Simulation summary

[r²SCAN+rVV10] MnF2 in P-3m1, #164: exfoliation energy without the dispersion term = 4.2 meV/Å²